Relaxed structures from a DFT study of these cases:
- C on Ga's site with added H near the interface of Al2O3 on GaN(0001)
- C on Ga's site near the interface of Al2O3 on GaN(0001)

They can include metastable forms and reference structures, such as a clean host or a free molecule. Learned potentials proposed many of the starting structures, and made any amorphous part.

A periodic cell (Al52CGa74H4N75O79, charge +2, net moment 1 μB), relaxed in r2SCAN:
285
Lattice="11.4785 0 0 -0.4415 11.47 0 -0.3313 -0.3754 23.6772" pbc="T T T"
N 7.858 5.499 0.05
N 0.792 10.09 0.037
N 8.738 2.461 0.118
N 2.525 4.009 0.079
N 10.95 4.79 0.127
N 6.536 0.175 0.237
N 0.335 1.696 0.186
N 4.747 6.266 0.177
N 1.685 7.061 0.249
N 6.96 8.555 0.158
N 3.905 9.365 0.187
N 10.037 7.833 0.297
N 9.147 10.891 0.285
Ga 5.159 1.488 0.665
Ga 2.159 2.2 0.686
Ga 7.351 3.74 0.672
Ga 4.31 4.469 0.747
Ga 2.549 10.632 0.717
Ga 8.296 0.736 0.845
Ga 10.471 3.015 0.761
Ga 1.222 5.242 0.792
Ga 9.572 6.003 0.799
Ga 6.554 6.75 0.769
Ga 3.481 7.575 0.809
Ga 0.338 8.351 0.807
Ga 5.668 9.83 0.818
Ga 10.959 11.345 0.768
Ga 8.679 9.085 0.879
N 5.185 1.445 2.672
N 2.112 2.208 2.675
N 10.502 2.977 2.724
N 7.396 3.731 2.685
N 4.306 4.492 2.72
N 1.226 5.268 2.747
N 6.53 6.789 2.739
N 2.549 10.631 2.695
N 10.945 11.387 2.723
N 8.285 0.695 2.782
N 9.612 6.016 2.762
N 3.435 7.566 2.76
N 0.35 8.324 2.753
N 8.72 9.092 2.815
N 5.646 9.859 2.767
Ga 3.433 0.945 3.319
Ga 0.354 1.706 3.333
Ga 5.641 3.218 3.329
Ga 4.763 6.273 3.347
Ga 3.87 9.36 3.347
Ga 0.795 10.116 3.305
Ga 6.507 0.189 3.362
Ga 8.726 2.489 3.363
Ga 2.548 3.985 3.351
Ga 10.941 4.751 3.382
Ga 7.839 5.5 3.357
Ga 1.672 7.045 3.372
Ga 10.055 7.802 3.367
Ga 6.949 8.569 3.397
Ga 9.174 10.887 3.371
N 6.522 0.18 5.325
N 3.416 0.934 5.314
N 0.352 1.686 5.323
N 8.745 2.466 5.329
N 5.641 3.219 5.304
N 2.533 3.996 5.324
N 10.944 4.743 5.349
N 7.854 5.519 5.321
N 4.756 6.293 5.311
N 3.851 9.362 5.331
N 0.783 10.111 5.251
N 1.655 7.059 5.352
N 10.07 7.814 5.351
N 6.955 8.591 5.351
N 9.194 10.876 5.35
Ga 5.187 1.442 5.945
Ga 7.41 3.735 5.947
Ga 4.316 4.501 5.919
Ga 6.529 6.791 5.944
Ga 3.436 7.561 5.939
Ga 0.349 8.358 5.882
Ga 2.516 10.626 5.865
Ga -0.512 11.37 5.872
Ga 8.294 0.682 5.955
Ga 2.106 2.219 5.962
Ga 10.508 2.957 5.975
Ga 1.218 5.272 5.987
Ga 9.617 6.021 5.963
Ga 8.73 9.086 5.955
Ga 5.624 9.874 5.955
N 8.351 0.628 7.914
N 5.13 1.396 7.899
N 2.098 2.227 7.926
N 10.557 2.89 7.944
N 7.428 3.724 7.902
N 4.312 4.509 7.865
N 9.658 6.064 7.92
N 6.543 6.809 7.89
N 3.424 7.571 7.89
N 8.739 9.079 7.907
N 5.547 9.885 7.908
N 1.204 5.347 7.964
N 0.447 8.742 7.977
N 2.137 10.516 7.953
N -0.23 11.096 7.965
C 0.785 10.116 8.052
Ga 8.752 2.431 8.545
Ga 5.626 3.218 8.496
Ga 2.568 4.024 8.547
Ga 4.776 6.291 8.491
Ga 6.935 8.612 8.513
Ga 6.518 0.185 8.555
Ga 3.352 0.933 8.602
Ga 0.414 1.627 8.642
Ga 10.918 4.74 8.586
Ga 7.859 5.534 8.555
Ga 1.694 7.147 8.599
Ga 10.061 7.857 8.604
Ga 3.776 9.339 8.551
Ga 9.241 10.808 8.575
N 5.63 3.251 10.412
N 4.778 6.326 10.407
N 6.993 8.668 10.436
N 6.493 0.246 10.492
N 3.388 0.906 10.534
N 8.743 2.442 10.473
N 2.599 3.977 10.499
N 10.879 4.736 10.548
N 7.819 5.529 10.51
N 10.086 7.753 10.533
N 3.832 9.387 10.471
N 9.238 10.879 10.497
N 0.351 1.623 10.611
N 1.686 7.045 10.555
Ga 7.392 3.713 11.043
Ga 1.224 5.216 11.011
N 0.8 9.992 10.954
Ga 10.471 2.928 11.144
Ga 4.383 4.555 11.07
Ga 6.516 6.863 11.073
Ga 3.491 7.588 11.101
Ga 8.777 9.106 11.104
Ga 5.637 9.92 11.051
Ga 8.282 0.664 11.168
Ga 5.154 1.522 11.158
Ga 2.132 2.217 11.223
Ga -0.106 -0.159 11.322
Ga 9.533 6.006 11.28
Ga 0.323 8.179 11.349
Ga 2.576 10.619 11.29
H 8.36 0.542 12.695
O 1.099 5.035 12.835
O 6.611 7.386 12.825
O 4.792 1.943 12.915
O 7.317 3.353 12.857
O 4.787 4.779 12.9
O 3.896 7.507 12.888
O 9.105 8.96 12.917
O 5.351 9.982 12.86
O 1.83 2.454 13.043
O 10.39 2.997 13.066
O 9.055 6.13 13.129
O -0.216 10.717 13.1
O 2.603 10.859 13.147
O 0.225 7.824 13.217
Al 5.602 3.303 13.74
Al 8.164 7.672 13.674
Al 0.493 3.597 13.8
Al 5.325 8.369 13.814
Al 8.718 2.904 13.888
Al 4.047 6.057 13.918
Al 4.219 10.874 13.949
Al 0.853 6.356 13.984
Al 10.583 9.184 14.124
Al 1.166 11.16 14.365
Al 2.828 2.415 14.544
O 8.643 1.324 14.732
O -0.285 5.204 14.831
O 2.456 6.179 14.759
O 6.984 8.622 14.846
Al 9.349 5.73 14.926
O 5.521 0.496 15.009
O 4.119 3.603 14.985
O 4.299 9.415 14.98
O 5.107 6.853 15.05
O 9.653 7.63 15.101
O 0.402 0.79 15.172
O 6.655 2.984 15.213
O 8.975 4.015 15.18
O 0.711 9.626 15.241
O 9.444 10.255 15.214
O 3.013 0.771 15.259
Al 10.132 0.515 15.382
O 1.351 3.152 15.354
Al 7.02 1.182 15.593
O 7.545 5.95 15.646
Al 7.962 9.647 15.946
Al 6.514 7.321 16.133
Al 7.458 4.228 16.284
Al 4.49 0.857 16.511
Al 2.445 6.511 16.502
Al 0.623 1.994 16.645
Al -0.136 5.09 16.643
O 7.251 11.103 16.554
Al 4.337 3.975 16.721
Al 4.09 9.171 16.672
O 10.315 1.485 16.833
O 0.746 6.566 16.816
O 2.611 8.23 16.837
Al 0.976 9.064 16.895
O 9.744 5.829 16.957
Al 9.617 7.612 17.038
O 7.969 8.277 17.082
O 6.146 1.453 17.205
O 3.81 2.385 17.284
O 5.917 4.539 17.355
O 3.213 5.218 17.414
O 5.336 8.053 17.351
O 10.758 8.911 17.436
O 0.036 3.588 17.518
O 3.98 10.766 17.462
O 8.496 3.832 17.771
Al 9.529 2.461 18.041
Al 7.134 0.371 18.08
O 1.506 1.4 18.119
O 1.55 9.848 18.473
Al 9.056 5.364 18.703
O 8.483 1.185 18.766
Al 3.299 2.328 18.974
O 9.689 7.22 19.002
Al 5.071 7.678 19.067
Al 10.269 9.322 19.117
Al 1.53 -0.02 19.2
Al 5.888 4.641 19.186
O 5.901 10.796 19.253
O -0.634 11.034 19.307
Al 0.308 3.475 19.389
O 2.137 3.681 19.373
Al 2.919 5.329 19.378
O 4.641 6.011 19.42
O 1.654 6.647 19.437
O 3.744 8.814 19.429
O 8.678 10.127 19.369
Al 4.088 10.657 19.365
O 10.551 2.209 19.499
O 10.698 4.964 19.463
O 3.391 0.608 19.603
Al 9.858 0.509 19.688
O 4.813 3.273 19.669
O 7.526 5.208 19.707
Al 1.937 8.449 19.652
Al -0.209 6.674 19.829
O 6.496 8.095 19.942
Al 7.106 9.691 19.871
O 0.103 8.511 20.086
O 1.577 -0.281 21.138
O 0.527 3.62 21.319
O 3.031 5.154 21.309
O 3.975 10.625 21.329
O 9.322 0.635 21.421
O 6.724 2.078 21.356
Al 5.236 2.942 21.546
O 5.798 4.771 21.546
O 2.033 8.644 21.475
O 3.406 2.292 21.556
O 8.953 3.859 21.588
Al 7.593 5.131 21.645
O 10.779 6.324 21.569
O 7.229 9.761 21.643
Al 3.162 0.463 21.665
O 8.013 6.919 21.734
O 4.827 7.641 21.751
O 10.019 9.265 21.754
Al 0.469 9.592 21.756
Al 8.342 2.135 21.9
Al 2.231 3.649 21.854
Al 10.6 4.522 21.912
Al 6.625 8.069 21.886
Al 4.473 5.897 21.986
Al 3.661 9.003 22.002
Al 9.618 7.529 22.144
Al 8.754 10.479 22.138
H -0.016 1.31 22.841
H 6.24 -0.228 22.892
H 1.359 6.708 22.906
N 3.092 0.518 23.65
N 5.259 2.867 23.661

A periodic cell (Al52CGa74H4N75O79, charge +2, net moment 1 μB), relaxed in r2SCAN:
285
Lattice="11.4785 0 0 -0.4415 11.47 0 -0.3313 -0.3754 23.6772" pbc="T T T"
N 7.855 5.499 0.047
N 0.795 10.092 0.046
N 8.74 2.459 0.124
N 2.525 4.007 0.088
N 10.95 4.787 0.138
N 0.337 1.693 0.205
N 4.745 6.269 0.177
N 6.958 8.56 0.165
N 3.902 9.37 0.194
N 6.539 0.176 0.255
N 1.684 7.064 0.258
N 10.037 7.835 0.299
N 9.155 10.895 0.292
Ga 5.157 1.488 0.68
Ga 2.16 2.197 0.708
Ga 7.352 3.74 0.677
Ga 2.545 10.632 0.743
Ga 10.473 3.01 0.778
Ga 4.312 4.473 0.753
Ga 1.223 5.245 0.8
Ga 9.568 6.005 0.803
Ga 6.553 6.755 0.775
Ga 3.481 7.581 0.821
Ga 0.337 8.358 0.824
Ga 5.662 9.832 0.837
Ga 10.965 11.342 0.797
Ga 8.302 0.734 0.862
Ga 8.679 9.093 0.889
N 5.181 1.447 2.686
N 2.112 2.208 2.693
N 10.503 2.974 2.74
N 7.393 3.733 2.687
N 4.305 4.503 2.724
N 1.223 5.266 2.747
N 6.527 6.798 2.745
N 2.536 10.632 2.72
N 8.293 0.693 2.8
N 9.604 6.014 2.759
N 3.434 7.58 2.769
N 0.344 8.328 2.767
N 8.716 9.106 2.824
N 5.634 9.864 2.787
N 10.953 11.382 2.75
Ga 3.429 0.941 3.349
Ga 5.636 3.225 3.332
Ga 6.509 0.193 3.374
Ga 0.354 1.701 3.364
Ga 8.723 2.491 3.373
Ga 2.548 3.988 3.356
Ga 10.938 4.755 3.384
Ga 7.831 5.504 3.361
Ga 4.759 6.287 3.358
Ga 1.671 7.044 3.375
Ga 10.043 7.803 3.371
Ga 6.947 8.58 3.411
Ga 3.855 9.373 3.387
Ga 0.79 10.108 3.368
Ga 9.189 10.893 3.414
N 6.528 0.192 5.336
N 3.412 0.935 5.338
N 0.354 1.685 5.349
N 8.738 2.475 5.34
N 5.634 3.235 5.303
N 2.538 4.003 5.325
N 7.832 5.524 5.324
N 4.748 6.316 5.323
N 1.659 7.04 5.331
N 10.034 7.802 5.33
N 0.771 10.078 5.325
N 10.937 4.752 5.351
N 6.95 8.612 5.367
N 3.825 9.392 5.377
N 9.223 10.891 5.399
Ga 5.191 1.457 5.938
Ga 7.399 3.742 5.95
Ga 4.315 4.521 5.921
Ga 3.412 7.58 5.949
Ga 0.323 8.304 5.919
Ga 8.303 0.687 5.969
Ga 2.109 2.232 5.967
Ga 10.504 2.965 5.97
Ga 1.216 5.27 5.982
Ga 9.594 6.021 5.959
Ga 6.521 6.812 5.951
Ga 8.736 9.095 5.969
Ga 5.612 9.892 5.968
Ga 2.472 10.647 5.978
Ga -0.469 11.368 5.994
N 8.355 0.651 7.933
N 5.183 1.454 7.894
N 2.109 2.263 7.935
N 10.522 2.944 7.942
N 7.412 3.738 7.908
N 4.32 4.549 7.873
N 9.582 6.013 7.924
N 6.529 6.846 7.904
N 3.388 7.613 7.912
N 0.257 8.089 7.851
N 8.752 9.106 7.932
N 5.547 9.92 7.924
N 1.203 5.281 7.971
N 2.211 10.693 8.026
N -0.207 11.275 8.044
Ga 5.632 3.259 8.508
Ga 2.586 4.036 8.545
Ga 4.758 6.34 8.494
Ga 6.933 8.653 8.524
Ga 6.53 0.215 8.571
Ga 3.441 1.045 8.596
Ga 8.738 2.456 8.552
Ga 10.893 4.761 8.587
Ga 7.811 5.535 8.559
Ga 1.679 7.063 8.607
Ga 9.997 7.781 8.602
Ga 3.773 9.388 8.565
Ga 9.256 10.848 8.598
Ga 0.388 1.76 8.651
C 0.947 10.718 8.712
N 0.885 10.439 10.023
N 5.625 3.287 10.433
N 4.753 6.363 10.416
N 6.489 0.283 10.516
N 3.432 1.005 10.519
N 8.738 2.474 10.485
N 2.605 4.021 10.501
N 7.784 5.557 10.521
N 6.968 8.704 10.454
N 3.834 9.405 10.476
N 9.22 10.895 10.514
N 0.344 1.696 10.614
N 10.863 4.778 10.566
N 1.674 7.079 10.594
N 10.032 7.777 10.555
Ga 1.217 5.21 11.036
Ga 7.382 3.736 11.056
Ga 4.383 4.595 11.084
Ga 6.487 6.902 11.079
Ga 3.483 7.628 11.126
Ga 8.735 9.143 11.13
Ga 5.62 9.963 11.089
Ga 2.567 10.688 11.107
Ga -0.066 -0.162 11.176
Ga 8.283 0.695 11.186
Ga 5.164 1.566 11.194
Ga 2.133 2.257 11.196
Ga 10.461 2.96 11.166
Ga 9.483 5.999 11.306
Ga 0.224 7.998 11.39
H 8.354 0.572 12.711
O 6.558 7.411 12.835
O 7.306 3.35 12.865
O 4.798 4.804 12.915
O 1.11 4.998 12.855
O 3.863 7.533 12.91
O 9.067 8.921 12.928
O 5.29 10.04 12.887
O -0.14 10.512 12.852
O 4.734 1.971 12.963
O 1.843 2.435 13.01
O 2.528 10.818 12.976
O 10.392 2.998 13.082
O 9.015 6.114 13.146
O 0.202 7.745 13.226
Al 8.107 7.651 13.689
Al 5.608 3.325 13.765
Al 0.524 3.538 13.808
Al 5.275 8.434 13.831
Al 8.716 2.907 13.895
Al 4.054 6.084 13.926
Al 0.864 6.296 14.023
Al 4.095 10.957 13.967
Al 10.546 9.131 14.098
Al 1.12 11.077 14.202
Al 2.918 2.35 14.448
O 8.658 1.328 14.73
O 2.467 6.157 14.776
O -0.279 5.159 14.851
Al 9.344 5.728 14.94
O 6.957 8.642 14.854
O 5.567 0.485 15.006
O 0.403 0.744 15.019
O 4.139 3.589 14.983
O 4.215 9.459 14.976
O 3.11 0.652 15.098
O 5.084 6.895 15.069
O 9.649 7.62 15.1
O 6.669 2.979 15.222
O 8.967 4.018 15.186
O 0.68 9.593 15.174
O 9.443 10.245 15.162
Al 10.146 0.5 15.333
O 1.426 3.067 15.329
Al 7.049 1.177 15.597
O 7.524 5.956 15.641
Al 7.97 9.65 15.936
Al 6.502 7.335 16.141
Al 7.46 4.225 16.297
Al 4.55 0.833 16.509
Al 2.444 6.497 16.518
Al 0.665 1.958 16.596
O 7.291 11.109 16.559
Al 4.34 3.955 16.716
Al -0.155 5.077 16.663
Al 4.071 9.174 16.671
O 10.378 1.444 16.79
O 0.742 6.542 16.816
O 2.593 8.225 16.824
O 9.727 5.827 16.945
Al 0.966 9.078 16.859
Al 9.612 7.611 17.047
O 7.968 8.28 17.074
O 6.177 1.445 17.214
O 3.824 2.347 17.253
O 5.92 4.525 17.359
O 3.22 5.2 17.415
O 5.327 8.068 17.357
O 10.753 8.92 17.415
O 0.029 3.549 17.487
O 3.993 10.764 17.471
O 8.524 3.812 17.765
O 1.541 1.348 18.049
Al 9.605 2.456 17.996
Al 7.176 0.372 18.088
O 1.546 9.839 18.448
O 8.537 1.192 18.735
Al 9.057 5.35 18.698
Al 3.313 2.312 18.95
O 9.693 7.217 18.984
Al 5.069 7.684 19.073
Al 10.281 9.328 19.107
Al 1.546 -0.03 19.182
Al 5.887 4.639 19.192
O 2.142 3.658 19.345
O 5.923 10.808 19.26
O -0.62 11.034 19.302
Al 0.321 3.484 19.387
O 10.723 4.971 19.41
Al 2.928 5.314 19.379
O 4.645 6.013 19.415
O 1.667 6.641 19.431
O 3.743 8.823 19.427
O 8.689 10.127 19.366
Al 4.108 10.662 19.376
O 10.598 2.199 19.483
O 3.395 0.605 19.601
Al 1.938 8.448 19.643
Al 9.88 0.516 19.689
O 4.807 3.268 19.657
O 7.532 5.202 19.702
Al -0.203 6.673 19.818
O 6.496 8.101 19.946
Al 7.12 9.691 19.877
O 0.106 8.504 20.072
O 1.585 -0.285 21.134
O 0.535 3.641 21.312
O 3.039 5.138 21.302
O 3.98 10.626 21.334
O 9.33 0.64 21.418
O 6.73 2.086 21.352
O 5.798 4.77 21.534
O 2.033 8.643 21.47
O 3.409 2.289 21.563
Al 5.236 2.939 21.552
O 8.963 3.859 21.585
Al 7.596 5.131 21.647
O 10.768 6.314 21.553
O 7.244 9.761 21.648
Al 3.163 0.461 21.678
O 8.012 6.92 21.733
O 4.825 7.643 21.75
O 10.031 9.265 21.754
Al 0.475 9.594 21.766
Al 8.345 2.135 21.907
Al 2.235 3.643 21.871
Al 10.604 4.519 21.935
Al 6.626 8.074 21.896
Al 4.473 5.897 21.988
Al 3.659 9.005 22.011
Al 9.621 7.528 22.146
Al 8.768 10.483 22.146
H 6.245 -0.23 22.91
H -0.015 1.299 22.86
H 1.358 6.716 22.914
N 3.091 0.516 23.662
N 5.259 2.867 23.665

A periodic cell (Al52CGa74H4N75O79, charge +3), relaxed in r2SCAN:
285
Lattice="11.4785 0 0 -0.4415 11.47 0 -0.3313 -0.3754 23.6772" pbc="T T T"
N 0.796 10.095 0.038
N 8.743 2.463 0.124
N 2.531 4.011 0.077
N 10.956 4.792 0.132
N 7.865 5.501 0.054
N 6.537 0.178 0.237
N 0.337 1.7 0.189
N 4.749 6.27 0.177
N 6.961 8.557 0.16
N 3.907 9.369 0.189
N 1.687 7.066 0.25
N 10.042 7.837 0.298
N 9.15 10.894 0.286
Ga 5.16 1.491 0.664
Ga 2.16 2.204 0.685
Ga 7.357 3.744 0.674
Ga 4.313 4.475 0.748
Ga 2.551 10.637 0.717
Ga 8.296 0.739 0.844
Ga 10.475 3.019 0.766
Ga 1.228 5.248 0.791
Ga 9.576 6.008 0.8
Ga 6.556 6.753 0.77
Ga 3.483 7.579 0.809
Ga 0.341 8.357 0.808
Ga 5.669 9.834 0.818
Ga 10.96 11.35 0.768
Ga 8.68 9.089 0.877
N 5.18 1.454 2.671
N 2.107 2.219 2.676
N 10.497 2.987 2.729
N 7.389 3.741 2.686
N 4.302 4.502 2.722
N 1.222 5.279 2.747
N 6.524 6.798 2.741
N 2.544 10.64 2.697
N 10.939 11.396 2.727
N 8.278 0.702 2.784
N 9.606 6.026 2.763
N 3.43 7.576 2.761
N 0.346 8.334 2.757
N 8.713 9.101 2.817
N 5.64 9.868 2.768
Ga 3.428 0.955 3.314
Ga 0.349 1.717 3.328
Ga 5.634 3.228 3.327
Ga 2.543 3.997 3.348
Ga 4.757 6.284 3.347
Ga 3.864 9.368 3.346
Ga 0.789 10.126 3.302
Ga 6.498 0.197 3.36
Ga 8.718 2.498 3.357
Ga 10.937 4.764 3.378
Ga 7.833 5.51 3.356
Ga 1.669 7.056 3.37
Ga 10.049 7.812 3.362
Ga 6.941 8.578 3.395
Ga 9.166 10.896 3.366
N 6.503 0.192 5.327
N 3.403 0.947 5.312
N 0.341 1.704 5.325
N 8.728 2.48 5.325
N 5.626 3.231 5.304
N 2.521 4.015 5.323
N 10.933 4.764 5.348
N 7.841 5.534 5.323
N 4.741 6.31 5.315
N 3.837 9.376 5.336
N 0.77 10.125 5.257
N 1.644 7.076 5.355
N 10.057 7.829 5.351
N 6.937 8.606 5.354
N 9.177 10.889 5.353
Ga 11.391 -0.083 5.854
Ga 8.273 0.698 5.942
Ga 5.172 1.456 5.943
Ga 2.099 2.237 5.948
Ga 7.393 3.75 5.941
Ga 4.304 4.517 5.914
Ga 6.514 6.805 5.942
Ga 3.422 7.578 5.944
Ga 0.334 8.371 5.871
Ga 8.713 9.095 5.945
Ga 2.504 10.641 5.856
Ga 10.489 2.978 5.956
Ga 1.205 5.291 5.983
Ga 9.603 6.038 5.958
Ga 5.607 9.887 5.959
N 8.319 0.648 7.907
N 5.102 1.411 7.904
N 2.093 2.254 7.916
N 10.527 2.923 7.926
N 7.404 3.741 7.899
N 4.297 4.531 7.863
N 9.637 6.086 7.92
N 6.522 6.825 7.894
N 3.4 7.594 7.903
N 8.715 9.086 7.901
N 5.52 9.899 7.923
N 1.186 5.375 7.968
N 0.423 8.768 8.001
N 2.111 10.538 7.97
N -0.255 11.12 7.981
C 0.761 10.138 8.059
Ga 8.727 2.45 8.529
Ga 5.602 3.233 8.491
Ga 2.554 4.053 8.536
Ga 7.84 5.548 8.547
Ga 4.754 6.311 8.489
Ga 6.914 8.625 8.511
Ga 9.197 10.82 8.531
Ga 6.487 0.204 8.555
Ga 3.326 0.943 8.601
Ga 0.396 1.678 8.577
Ga 10.899 4.768 8.574
Ga 1.669 7.174 8.608
Ga 10.043 7.875 8.604
Ga 3.745 9.361 8.564
N 5.601 3.259 10.411
N 4.753 6.348 10.409
N 6.975 8.684 10.44
N 6.451 0.262 10.501
N 3.342 0.906 10.545
N 0.335 1.693 10.55
N 8.718 2.454 10.461
N 2.581 4.011 10.489
N 10.861 4.764 10.54
N 7.801 5.538 10.506
N 10.072 7.772 10.541
N 3.77 9.414 10.5
N 9.185 10.882 10.466
N 1.652 7.094 10.581
Ga 7.364 3.723 11.037
Ga 1.203 5.24 11.015
Ga 5.612 9.928 11.047
Ga 11.3 -0.041 11.111
Ga 10.434 2.971 11.128
Ga 4.367 4.574 11.069
Ga 6.497 6.871 11.059
Ga 3.471 7.602 11.125
Ga 8.759 9.111 11.123
Ga 8.235 0.69 11.161
Ga 5.113 1.542 11.171
Ga 2.119 2.255 11.2
Ga 9.511 6.012 11.279
Ga 0.272 8.156 11.43
Ga 2.567 10.65 11.38
N 0.685 10.067 11.49
H 8.368 0.528 12.68
O 7.301 3.337 12.847
O 1.086 5.012 12.834
O 6.628 7.364 12.814
O 0.071 10.62 12.822
O 4.735 1.979 12.928
O 4.791 4.78 12.895
O 3.906 7.505 12.904
O 9.158 8.933 12.932
O 5.409 9.949 12.867
O 1.829 2.445 13.014
O 10.373 2.982 13.044
O 9.069 6.115 13.141
O 2.693 10.856 13.225
O 0.221 7.77 13.287
Al 5.6 3.312 13.749
Al 8.171 7.645 13.666
Al 0.485 3.555 13.788
Al 5.361 8.328 13.822
Al 8.702 2.887 13.88
Al 4.06 6.044 13.925
Al 0.865 6.295 14.024
Al 4.312 10.818 13.973
Al 10.583 9.016 14.245
Al 1.273 11.15 14.416
Al 2.864 2.406 14.496
O 8.628 1.297 14.706
O -0.281 5.153 14.845
O 2.478 6.142 14.765
O 7.019 8.585 14.841
Al 9.356 5.695 14.947
O 5.502 0.513 15.012
O 0.366 0.738 14.965
O 4.128 3.605 14.995
O 5.136 6.825 15.048
O 4.372 9.384 15.007
O 9.677 7.597 15.133
O 6.659 2.972 15.21
O 8.975 3.983 15.178
O 0.703 9.614 15.232
O 9.466 10.223 15.182
Al 10.127 0.494 15.327
O 2.977 0.795 15.317
O 1.365 3.108 15.321
Al 7.017 1.172 15.594
O 7.565 5.927 15.655
Al 7.98 9.623 15.944
Al 6.531 7.294 16.147
Al 7.466 4.203 16.297
Al 4.483 0.861 16.538
Al 2.464 6.503 16.502
O 7.257 11.08 16.528
Al 0.659 1.971 16.6
Al 4.343 3.97 16.734
Al -0.119 5.077 16.657
Al 4.116 9.156 16.697
O 10.365 1.474 16.756
O 0.753 6.575 16.77
O 2.627 8.225 16.809
Al 0.982 9.029 16.901
O 9.757 5.799 16.962
Al 9.616 7.578 17.093
O 7.977 8.259 17.086
O 6.162 1.434 17.208
O 3.835 2.389 17.326
O 5.93 4.53 17.362
O 3.217 5.213 17.422
O 5.349 8.022 17.361
O 10.758 8.895 17.434
O 0.065 3.564 17.505
O 3.991 10.756 17.465
O 8.52 3.797 17.769
O 1.495 1.316 18.029
Al 9.587 2.435 17.996
Al 7.16 0.349 18.069
O 1.554 9.819 18.465
O 8.534 1.156 18.71
Al 9.074 5.32 18.71
Al 3.396 2.342 19.04
O 9.697 7.192 18.998
Al 5.082 7.665 19.082
Al 10.286 9.322 19.122
Al 1.544 -0.032 19.169
Al 5.913 4.641 19.196
O 5.919 10.787 19.248
O -0.62 11.02 19.314
Al 0.333 3.459 19.386
O 2.165 3.65 19.373
O 10.729 4.949 19.446
Al 2.926 5.321 19.382
O 4.653 5.997 19.425
O 1.661 6.636 19.422
O 3.752 8.805 19.419
O 8.69 10.111 19.366
Al 4.105 10.649 19.372
O 10.584 2.189 19.473
O 3.4 0.603 19.591
Al 9.877 0.502 19.686
O 4.868 3.266 19.695
O 7.549 5.195 19.711
Al 1.944 8.438 19.659
Al -0.201 6.66 19.834
O 6.509 8.086 19.948
Al 7.12 9.68 19.875
O 0.107 8.493 20.086
O 1.591 -0.289 21.127
O 0.538 3.614 21.315
O 3.04 5.148 21.304
O 3.982 10.619 21.324
O 9.332 0.635 21.415
O 6.74 2.067 21.369
O 3.42 2.289 21.537
O 2.039 8.637 21.475
Al 5.264 2.943 21.576
O 8.967 3.854 21.59
O 5.814 4.776 21.556
O 10.78 6.312 21.567
O 7.238 9.759 21.645
Al 3.167 0.457 21.663
Al 7.608 5.132 21.656
O 8.022 6.918 21.737
O 4.831 7.641 21.747
O 10.029 9.265 21.753
Al 0.476 9.594 21.757
Al 8.356 2.132 21.908
Al 2.24 3.643 21.855
Al 10.612 4.513 21.921
Al 6.632 8.068 21.891
Al 4.48 5.897 21.986
Al 3.666 9.001 22.007
Al 9.628 7.527 22.145
Al 8.762 10.48 22.139
H -0.016 1.315 22.844
H 6.243 -0.225 22.892
H 1.361 6.714 22.906
N 3.094 0.523 23.647
N 5.263 2.872 23.663
